At the r2SCAN+rVV10 level, a Si dangling bond (backed by two O and one Si) near the interface of SiO2 on Si(110) (1.4 Å into the amorphous SiO2 from interface 1, total charge 0, reaction: Si-Cl + H2O → Si-OH + HCl) (remark: one path at one site in one model; a higher saddle may be missing; not checked against measurements) shows a forward barrier height of 1.08 eV and an activation energy of the reverse reaction of 1.11 eV.
At the HSE level, a near-interface Si dangling bond with one Ge and two Si back-bonds under HfO2/SiO2 on Si-strained Si0.5Ge0.5(001) (0.5 Å into the Si0.5Ge0.5 from interface 1, the upper (001) face of Si0.5Ge0.5 against SiO2, total charge 0, reaction: Si-H → bare Si + H in a nearby bond) (remark: one path at one site in one model; this method missed its lab check) shows a forward barrier height of 2.53 eV.
At the r²SCAN level, a regular O atom near the interface of HfO2 on Si(001) (0.1 Å into the amorphous HfO2 from interface 2, the lower (001) face of Si against HfO2, total charge +1, reaction: H in a bond of the channel → H on the interface's O) (remark: one path at one site in one model; an end point may not be fully relaxed; more than one step, with one saddle converged; not checked against measurements) shows a forward barrier height of 1.50 eV.
According to HSE, a near-interface Si dangling bond with three O back-bonds at SiO2/Si-strained Si0.75Ge0.25(110) (4.3 Å into the amorphous SiO2 from interface 2, total charge 0, reaction: Si-H + H2O → Si-OH + H2) (remark: one path at one site in one model; may include a change elsewhere in the stack; not checked against measurements) has a forward barrier height of 0.89 eV, an activation energy of the reverse reaction of 2.09 eV and a reaction energy of -1.20 eV.
At the RPBE level, a near-interface Si dangling bond backed by three C, Al2O3 on 4H-SiC(0001) (0.9 Å into the 4H-SiC from interface 1, the Si face, (0001), of 4H-SiC against Al2O3, total charge 0, reaction: Si-H → bare Si + H on a nearby anion) (remark: one path at one site in one model; the same calculation in HSE06 missed its lab check) shows a forward barrier height of 2.24 eV, an activation energy of the reverse reaction of 0.07 eV and a reaction energy of 2.17 eV.
At the r²SCAN level, an N dangling bond (backed by three Si) near the interface of Si3N4 on Si(111) (5.2 Å into the amorphous Si3N4 from interface 1, total charge 0, reaction: N-H + H′2 → N-H′ + HH′) (remark: one path at one site in one model; not checked against measurements) shows a forward barrier height of 1.52 eV, an activation energy of the reverse reaction of 1.52 eV and a reaction energy of 0.00 eV.
According to r²SCAN, the •Si≡Si3 defect near the Al2O3/Si(001) interface (0.5 Å into the Si from interface 2, the lower (001) face of Si against Al2O3, total charge 0, reaction: among the atoms of Si• + HCl, a step that breaks O-H) (remark: one path at one site in one model; a more direct path may be much lower; the start was held apart, and is no minimum; more than one step, with one saddle converged; the start differs between HSE06 and r2SCAN; not checked against measurements) has a forward barrier height of 0.53 eV.
At the HISS level, HfO2/Ge(001) interface with a nearby oxygen vacancy (1.2 Å into the amorphous HfO2 from interface 1, the upper (001) face of Ge against HfO2, total charge +1, reaction: H in the O vacancy → the vacancy + H on a nearby anion) (remark: one path at one site in one model; not checked against measurements) shows a forward barrier height of 0.42 eV.
At the RPBE level, an unsaturated As bond with As, Ga and In back-bonds, one each, near the interface of Al2O3 on As-terminated In0.5Ga0.5As(001) (1.4 Å into the In0.5Ga0.5As from interface 2, the lower As-terminated (001) face of In0.5Ga0.5As against Al2O3, total charge 0, reaction: As-H + H′2 → As-H′ + HH′) (remark: one path at one site in one model; an end point may not be fully relaxed; more than one step, with one saddle converged; the path dips below its start; not checked against measurements) shows a forward barrier height of 0.64 eV.
According to HSE, V_O near the interface of HfO2/SiO2 on Si0.75Ge0.25(001) pseudomorphically strained to Si (0.7 Å into the amorphous SiO2 from interface 1, the upper (001) face of Si0.75Ge0.25 against SiO2, total charge 0, reaction: Si-Si + HF → Si-F + H-Si) (remark: one path at one site in one model; not checked against measurements) has a forward barrier height of 1.25 eV.
At the r2SCAN+rVV10 level, Si_2O≡Si dangling bond near the Si(001)/HfSiO4 interface (0.7 Å into the Si from interface 1, the upper (001) face of Si against HfSiO4, total charge 0, reaction: Si-H + H′2 → Si-H′ + HH′) (remark: one path at one site in one model; the same calculation in HSE06 missed its lab check) shows a forward barrier height of 2.14 eV.
At the r2SCAN+rVV10 level, a near-interface Al-Sn bond in amorphous Al2O3/SnO(001) (0.7 Å into the SnO from interface 1, total charge 0, reaction: Al-Sn + NH3 → Al-NH2 + H-Sn) (remark: one path at one site in one model; may include a change elsewhere in the stack; not checked against measurements) shows a forward barrier height of 2.82 eV, an activation energy of the reverse reaction of 1.63 eV and a reaction energy of 1.19 eV.
At the r2SCAN+rVV10 level, a near-interface N dangling bond with mixed back bonds (two Al, one Ga) for SiO2 on polar-oriented Al0.25Ga0.75N (0.8 Å into the Al0.25Ga0.75N from interface 2, the N face, (000-1), of Al0.25Ga0.75N against SiO2, total charge 0, reaction: N-H + H′2 → N-H′ + HH′) (remark: one path at one site in one model; not checked against measurements) shows a forward barrier height of 1.51 eV, an activation energy of the reverse reaction of 1.51 eV and a reaction energy of 0.00 eV.
At the RPBE level, a regular Hf-O bond near the interface of amorphous HfO2 on monolayer WSe2 (2.4 Å into the amorphous HfO2 from interface 1, total charge 0, reaction: Hf-O + HF → Hf-F + H-O) (remark: one path at one site in one model; not checked against measurements) shows a forward barrier height of 1.12 eV, an activation energy of the reverse reaction of 1.16 eV and a reaction energy of -0.04 eV.
At the HISS level, a Si dangling bond (backed by two Si and one Ge, a centre of the Pb family) near the interface of SiO2 on Si0.5Ge0.5(001) strained to Si (0.9 Å into the Si0.5Ge0.5 from interface 1, total charge 0, reaction: Si-H → bare Si + H in a nearby bond) (remark: one path at one site in one model; more than one step, with one saddle converged; the same calculation in HSE06 missed its lab check) shows a forward barrier height of 2.85 eV.
According to HSE, C dangling bond back-bonded to three C atoms near the SiO2/diamond(111) interface (0.7 Å into the diamond from interface 1, total charge +1, reaction: C-H + H on an anion → bare C + H2) (remark: one path at one site in one model; not checked against measurements) has a forward barrier height of 3.32 eV, an activation energy of the reverse reaction of 0.33 eV and a reaction energy of 2.99 eV.
According to HISS, an O dangling bond (backed by one Si) near the interface of amorphous SiO2 on monolayer MoS2 (2.4 Å into the amorphous SiO2 from interface 2, total charge 0, reaction: O-H → bare O + H on a nearby anion) (remark: one path at one site in one model; an end point may not be fully relaxed; not checked against measurements) has a forward barrier height of 2.61 eV, an activation energy of the reverse reaction of 0.25 eV and a reaction energy of 2.36 eV.
According to r²SCAN, an N dangling bond (backed by two Si) near the interface of Si3N4 on the polar faces of Al0.25Ga0.75N (4.8 Å into the amorphous Si3N4 from interface 2, the N face, (000-1), of Al0.25Ga0.75N against Si3N4, total charge 0, reaction: N-H → bare N + H on a nearby anion) (remark: one path at one site in one model; not checked against measurements) has a forward barrier height of 0.15 eV, an activation energy of the reverse reaction of 0.34 eV and a reaction energy of -0.19 eV.
According to LC-ωPBE, an O vacancy near the interface of SiO2 on the polar faces of 4H-SiC (model 4) (5.1 Å into the amorphous SiO2 from interface 1, the Si face, (0001), of 4H-SiC against SiO2, total charge 0, reaction: Si-Si + a free H atom → Si• + H-Si, or a bridge of H) (remark: one path at one site in one model; not checked against measurements) has a forward barrier height of 0.07 eV, an activation energy of the reverse reaction of 2.48 eV and a reaction energy of -2.41 eV.
According to RPBE, near-interfacial oxygen vacancy in the Al2SiO5/GaN(0001) system (2.4 Å into the amorphous Al2SiO5 from interface 1, the Ga face, (0001), of GaN against Al2SiO5, total charge 0, reaction: Si-Si + H2 → Si-H + H-Si) (remark: one path at one site in one model; the reactants have a lower arrangement; not checked against measurements) has a forward barrier height of 0.55 eV and a reaction energy of -1.59 eV.
At the r²SCAN level, an In-centred dangling bond with As₂O₂ back-bonding near the In-terminated InAs(001)/Al2O3 interface (1.0 Å into the InAs from interface 1, the upper cation-terminated (001) face of InAs against Al2O3, total charge 0, reaction: In• + HF → In-F + H) (remark: one path at one site in one model; the released atom ends up bonded, not free; an end point may not be fully relaxed; may include a change elsewhere in the stack; the path dips below its start; the reactants have a lower arrangement; a carrier stays in the bands, so the reacting atoms have another charge; not checked against measurements) shows a forward barrier height of 0.30 eV and a reaction energy of -0.04 eV.
At the r2SCAN+rVV10 level, V_O near the orthorhombic HfO2(100)/amorphous SiO2 interface (5.8 Å into the orthorhombic HfO2 from interface 1, total charge 0, reaction: among the atoms of the O vacancy + H2, a step that breaks Hf-H and forms Hf-H and Hf-H) (remark: one path at one site in one model; a more direct path may be much lower; the start was held apart, and is no minimum; a doubtful saddle; no saddle lies above both ends; not checked against measurements) shows a forward barrier height of 0.00 eV.
According to HISS, a dangling bond on an As atom back-bonded to two Ga atoms close to the As-terminated GaAs(001)/Al2O3 interface (0.7 Å into the GaAs from interface 1, the upper As-terminated (001) face of GaAs against Al2O3, total charge 0, reaction: among the atoms of As-H + H2O, a step that breaks As-H and O-H and forms As-As, Al-O and H-H) (remark: one path at one site in one model; a more direct path may be much lower; not checked against measurements) has a forward barrier height of 0.56 eV and an activation energy of the reverse reaction of 1.15 eV.